{"compound": "cesium silver telluride (CsAgTe)", "space_group": "Pmma", "system": "Te monovacancy", "method": "the study of a defect in HSE06 (with r2SCAN+rVV10's lattice and size correction)", "distance of the anion vacancy's deepest level from a band edge, by HSE06 [eV]": 0.67, "defect's donor level by HSE06, below the conduction-band bottom [eV]": 1.54}